Calculations on Ru2AgCuNi2 (space group Pm, monoclinic) with PBEsol+DMFT yield a largest long-lived d-shell local moment in the paramagnetic state of 0.449 μ_B, a maximum equal-time d-shell moment of 1.604 μ_B and a mass enhancement m*/m of 1.577.

With HSE06, we obtain for a neutral Mo monovacancy (site 4 of 5) in TaWMo5 (space group I4mm, tetragonal) (35-atom supercell) a D(E) averaged from about 0.4 eV below to about 0.4 eV above EF of 0.457 states/eV per atom.

With r2SCAN+SOC, we obtain for the CuBSSe(010) surface (space group Cc, monoclinic) (d_slab = 10.8 Å) a VBM depth below vacuum of 5.31 eV.

Calculations on the BaSn2Te3(010) surface (space group P-1, triclinic) (d_slab = 20.9 Å) with HSE06 yield a CBM depth below vacuum of 4.56 eV.

With PBEsol, we obtain for the CsSmS2(11-20) surface (space group R-3m, rhombohedral) (d_slab = 4.2 Å) a magnetic moment per atom of 1.25 μB per atom.

With PET-MAD-S 1.6+D3(BJ) (machine-learned potential), we obtain for LiScI4 (space group C2/m) an isotropic shear modulus μ (Hill approximation) of 9.59 GPa, a VRH Young's modulus of 23.71 GPa and a polycrystalline Poisson's ratio ν (Hill average) of 0.236.

With HSE06, we obtain for the B2NP(100) surface (space group Pmn2_1, orthorhombic) (d_slab = 7.2 Å) an average nearest-neighbor distance ⟨dNN⟩ of 1.610 angstrom, a slab thickness d between the centres of the outermost atoms of 6.439 angstrom and a shortest interatomic distance of 1.432 angstrom.

With HSE06, we obtain for an Ag substitutional on Cu (site 3 of 4) in MgY3Cu8 (space group Cm, monoclinic) (1 out of 24) an energy of substitution of 0.05 eV.

Calculations on neutral Al on the Nb site in NbAuAl2 (space group P4/mmm, tetragonal) (32-atom supercell) with M11-L yield a D(E) averaged from about 0.4 eV below to about 0.4 eV above EF of 0.383 states/eV per atom.

With MACE-MPA-0 (machine-learned potential), we obtain for Sc6As5Se (space group C2/m, monoclinic) a formation enthalpy of -1.45 eV atom⁻¹.

With PBEsol, we obtain for GaB5P6 (space group P3m1) an elastic constant C33 of 404.7 GPa, an elastic constant C44 of 100.3 GPa, a polycrystalline Poisson's ratio ν (Hill average) of 0.187 and a Vickers hardness predicted by an empirical model of 16.97 GPa.

Calculations on a two-dimensional crystal of hexagonal ditungsten trinitride (1-layer slab) with rVV10 yield an energy of cleavage of 0.61 J m-2.

Calculations on a Ta substitutional on Ti in MgTiPd (space group P4/nmm, tetragonal) (1 out of 8) with HSE06 yield a D(E) averaged from about 0.4 eV below to about 0.4 eV above EF of 0.435 states/eV per atom.

Calculations on Ce2InGe2 (space group P4/mbm, tetragonal) with MACE-MPA-0 (machine-learned potential) yield an elastic constant C44 of 52.96 GPa, a polycrystalline Poisson's ratio ν (Hill average) of 0.289, a longitudinal sound speed in the polycrystalline material of 3.688 km/s, a S-wave velocity of the polycrystalline material of 2.008 km/s and a θD^el of 229.5 K.

Calculations on La2Ir2Al2Ga (space group C2/m, monoclinic) with PBEsol yield a volume per atom of 20.2 Å³ per atom.

Calculations on Ca3Ag3AsP2 (space group P-6, hexagonal) with PBEsol yield an isotropic shear modulus μ (Hill approximation) of 45.49 GPa, a VRH Young's modulus of 113.5 GPa, a highest phonon frequency at q = 0 for the cell used in the calculation of 260.0 cm⁻¹, a mixing energy relative to CaAgAs and CaAgP in the P-62m structure of 3.667 meV/atom, a polycrystalline Poisson's ratio ν (Hill average) of 0.248 and a longitudinal sound speed in the polycrystalline material of 4.987 km/s.

Calculations on a Zn substitutional on Cu (next to 12 Co, 3 Cu and 1 Nb) in TiNbCo8Cu2 (space group Cm, monoclinic) (1 out of 6) with PBEsol yield an energy of substitution of -0.58 eV.

Calculations on a Mn substitutional on Ru in LaYRu4 (space group F-43m, cubic) (1 out of 16) with HSE06 yield a D(E) averaged from about 0.4 eV below to about 0.4 eV above EF of 0.642 states/eV per atom, a spin polarization around the Fermi energy of -11.98 % and a largest local spin magnetic moment μ_spin of 4.013 μ_B.

Calculations on Mn2Ge (space group P-62m, hexagonal) with r2SCAN yield a bulk modulus of 121 GPa.

Calculations on Al substituting for Pt in YbPtBi (space group F-43m) (1 in 16) with PBEsol (remark: doubtful) yield a D(E) averaged from about 0.4 eV below to about 0.4 eV above EF of 5.348 states/eV per atom.

With r2SCAN, we obtain for YPd3AuB (space group P-31m) a D(E) averaged from about 0.4 eV below to about 0.4 eV above EF of 0.369 states/eV per atom.

With HSE06, we obtain for a neutral Sc monovacancy in ScTaCr4 (space group F-43m, cubic) (24 atoms per supercell, pure elements as reference) (remark: doubtful: it includes the strain energy of another functional's geometry) a defect formation enthalpy ΔHf of 5.81 eV.

With MACE-MPA-0 (machine-learned potential), we obtain for a Sb substitutional on Ge (site 1 of 3) in SrGe2O5 (space group P-1, triclinic) (1 out of 8) an energy of substitution of 0.67 eV.

With vdW-DF, we obtain for the Mg4LaIr2(100) surface (space group P4_2/mnm, tetragonal) (d_slab = 8.4 Å) (remark: doubtful: it includes the strain energy of another functional's geometry) a surface energy of 1.38 J m-2.

Calculations on the Ni5Zn2As(100) surface (space group I4/mmm, tetragonal) (d_slab = 3.6 Å) with PBEsol yield a vacuum work function of 4.75 eV.

With PBEsol, we obtain for Sr4CaZn (space group P4/mmm, tetragonal) an elastic constant C33 of 21.62 GPa, an elastic constant C44 of 13.12 GPa, a polycrystalline Poisson's ratio ν (Hill average) of 0.256, a longitudinal sound speed in the polycrystalline material of 3.102 km/s, a S-wave velocity of the polycrystalline material of 1.776 km/s and a θD^el of 169.5 K.

With r2SCAN+D3(BJ)-ATM+SOC, we obtain for Y2Hf3Zn2 (space group R3m, rhombohedral) a D(E) averaged from about 0.4 eV below to about 0.4 eV above EF of 0.653 states/eV per atom.

With HISS, we obtain for the La6RhCo2(11-20) surface (space group P-31m, trigonal) (d_slab = 10.4 Å) a calculated bandgap energy of 0.00 eV.

Calculations on a Ga substitutional on Zn in Ba3Mg2Zn (space group P4/mmm, tetragonal) (1 out of 4) with rev-vdW-DF2 (remark: doubtful: it includes the strain energy of another functional's geometry) yield an energy of substitution of -0.42 eV.

Calculations on neutral Ta on the Ti site in Ti2Ta4Nb (space group P-1, triclinic) (35 atoms per supercell, pure elements as reference) with rev-vdW-DF2 (remark: doubtful: it includes the strain energy of another functional's geometry) yield a defect formation enthalpy ΔHf of -0.01 eV.

Calculations on Ba3In2Bi4 (space group C2/m) with PBEsol yield a volume per atom of 37.2 Å³ per atom.

With r2SCAN, we obtain for the TiBi2(101) surface (space group I4/mcm, tetragonal) (d_slab = 11.2 Å) a D(E) averaged from about 0.2 eV below to about 0.2 eV above EF of 0.627 states/eV per atom.